Within DFT (r2SCAN), La4CuGe8 in Pmm2, no. 25 is found to have an average QTAIM charge of La of 1.48 e, an average QTAIM charge of Cu of -0.32 e and an average QTAIM charge of Ge of -0.70 e. La2Rh4ZnSn3 in P-4m2, no. 115 was studied in DFT (r2SCAN), where its average QTAIM charge of La equals 1.61 e, its average QTAIM charge of Rh equals -0.98 e, its average QTAIM charge of Zn equals 0.17 e and its average QTAIM charge of Sn equals 0.18 e. Nd2(HPO3)3·H2O in P2_1/c, no. 14 was studied in DFT (r2SCAN), where its average QTAIM charge of Nd equals 2.37 e, its average QTAIM charge of H equals -0.10 e, its average QTAIM charge of P equals 3.67 e and its average QTAIM charge of O equals -1.53 e. Within DFT (r2SCAN), La8RuIr5 in I-4, no. 82 is found to have an average QTAIM charge of La of 1.31 e, an average QTAIM charge of Ru of -1.63 e and an average QTAIM charge of Ir of -1.78 e. Tl4ZrS4 in P-1 was studied in r2SCAN+rVV10, where its average QTAIM charge of Tl equals 0.55 e, its average QTAIM charge of Zr equals 2.19 e and its average QTAIM charge of S equals -1.10 e. Within DFT (r2SCAN), Hf2Ni7 in C2/m, no. 12 is found to have an average QTAIM charge of Hf of 1.66 e and an average QTAIM charge of Ni of -0.48 e. Co7Pt in Fm-3m was studied in DFT (r2SCAN), where its average QTAIM charge of Co equals 0.14 e and its average QTAIM charge of Pt equals -0.98 e. Within DFT (r2SCAN), Ba3Zn2(BO3)3F in Pnma, no. 62 is found to have an average QTAIM charge of Ba of 1.66 e, an average QTAIM charge of Zn of 1.33 e, an average QTAIM charge of B of 2.40 e, an average QTAIM charge of O of -1.55 e and an average QTAIM charge of F of -0.86 e. Sr2YCu2AlO7 in Ima2 was studied in r2SCAN+U, where its average QTAIM charge of Sr equals 1.61 e, its average QTAIM charge of Y equals 2.24 e, its average QTAIM charge of Cu equals 1.10 e, its average QTAIM charge of Al equals 2.54 e and its average QTAIM charge of O equals -1.46 e. Within DFT (r2SCAN), Zr2TiZn5 in I4/mmm is found to have an average QTAIM charge of Zr of 1.04 e, an average QTAIM charge of Ti of 1.16 e and an average QTAIM charge of Zn of -0.65 e. Within r2SCAN+rVV10, Pb2PtBr8 in C2/m, no. 12 is found to have an average QTAIM charge of Pb of 1.19 e, an average QTAIM charge of Pt of 0.65 e and an average QTAIM charge of Br of -0.38 e. Within DFT (r2SCAN), O3-NaTiS2 in R-3m is found to have an average QTAIM charge of Na of 0.86 e, an average QTAIM charge of Ti of 1.74 e and an average QTAIM charge of S of -1.30 e. Within DFT (r2SCAN), Ba3Rh2Zn4 in C2/m, no. 12 is found to have an average QTAIM charge of Ba of 1.15 e, an average QTAIM charge of Rh of -1.13 e and an average QTAIM charge of Zn of -0.29 e. Li2Pb2CuB4O10 in C2/c was studied in r2SCAN+U, where its average QTAIM charge of Li equals 0.90 e, its average QTAIM charge of Pb equals 1.40 e, its average QTAIM charge of Cu equals 1.23 e, its average QTAIM charge of B equals 2.41 e and its average QTAIM charge of O equals -1.55 e. Within DFT (r2SCAN), Ru2Ge3 in Pbcn, no. 60 is found to have an average QTAIM charge of Ru of -0.39 e and an average QTAIM charge of Ge of 0.26 e. Within DFT (r2SCAN), TiCrPt6 in P4/mmm, no. 123 is found to have an average QTAIM charge of Ti of 1.70 e, an average QTAIM charge of Cr of 1.15 e and an average QTAIM charge of Pt of -0.47 e. Within DFT (r2SCAN), CeAg2In Heusler compound is found to have an average QTAIM charge of Ce of 1.44 e, an average QTAIM charge of Ag of -0.65 e and an average QTAIM charge of In of -0.15 e. Within r2SCAN+rVV10, Bi4MnSe7 in Cm, no. 8 is found to have an average QTAIM charge of Bi of 1.14 e, an average QTAIM charge of Mn of 1.18 e and an average QTAIM charge of Se of -0.82 e. Y4ZnSb in F-43m, no. 216 was studied in DFT (r2SCAN), where its average QTAIM charge of Y equals 1.16 e, its average QTAIM charge of Zn equals -2.20 e and its average QTAIM charge of Sb equals -2.06 e. Within r2SCAN+rVV10, Ti2Te3 in P-31c, no. 163 is found to have an average QTAIM charge of Ti of 1.38 e and an average QTAIM charge of Te of -0.92 e. Within DFT (r2SCAN), Sr3Tl2Pb in Cmmm, no. 65 is found to have an average QTAIM charge of Sr of 1.30 e, an average QTAIM charge of Tl of -1.19 e and an average QTAIM charge of Pb of -1.53 e. Within DFT (r2SCAN), Pd2Pt2Cu in R-3m, no. 166 is found to have an average QTAIM charge of Pd of 0.00 e, an average QTAIM charge of Pt of -0.19 e and an average QTAIM charge of Cu of 0.37 e. SrCa3Mg4Si8O24 in P2 was studied in DFT (r2SCAN), where its average QTAIM charge of Sr equals 1.64 e, its average QTAIM charge of Ca equals 1.64 e, its average QTAIM charge of Mg equals 1.77 e, its average QTAIM charge of Si equals 3.32 e and its average QTAIM charge of O equals -1.67 e. Within DFT (r2SCAN), Ba2Sr4Ca in C2/m, no. 12 is found to have an average QTAIM charge of Ba of 0.22 e, an average QTAIM charge of Sr of 0.09 e and an average QTAIM charge of Ca of -0.81 e. Within DFT (r2SCAN), NbCoIr2 in Amm2 is found to have an average QTAIM charge of Nb of 1.53 e, an average QTAIM charge of Co of 0.06 e and an average QTAIM charge of Ir of -0.79 e. CaSbO2Cl in Cmcm was studied in DFT (r2SCAN), where its average QTAIM charge of Ca equals 1.63 e, its average QTAIM charge of Sb equals 1.90 e, its average QTAIM charge of O equals -1.35 e and its average QTAIM charge of Cl equals -0.83 e. Within r2SCAN+rVV10, Rb2SrThS4 in P2/m is found to have an average QTAIM charge of Rb of 0.80 e, an average QTAIM charge of Sr of 1.52 e, an average QTAIM charge of Th of 2.37 e and an average QTAIM charge of S of -1.37 e. Within r2SCAN+U, MoP2O7 in Pa-3, no. 205 is found to have an average QTAIM charge of Mo of 2.61 e, an average QTAIM charge of P of 3.94 e and an average QTAIM charge of O of -1.50 e. La2PtAl6Ge4 in R-3m, no. 166 was studied in DFT (r2SCAN), where its average QTAIM charge of La equals 1.48 e, its average QTAIM charge of Pt equals -4.45 e, its average QTAIM charge of Al equals 1.81 e and its average QTAIM charge of Ge equals -2.34 e. BaCaAsI in R3m, no. 160 was studied in r2SCAN+rVV10, where its average QTAIM charge of Ba equals 1.32 e, its average QTAIM charge of Ca equals 1.46 e, its average QTAIM charge of As equals -1.94 e and its average QTAIM charge of I equals -0.84 e. LaNiAlN in P4/nmm was studied in DFT (r2SCAN), where its average QTAIM charge of La equals 1.74 e, its average QTAIM charge of Ni equals -1.50 e, its average QTAIM charge of Al equals 1.80 e and its average QTAIM charge of N equals -2.04 e. HfZrRh in I4mm, no. 107 was studied in DFT (r2SCAN), where its average QTAIM charge of Rh equals -1.64 e.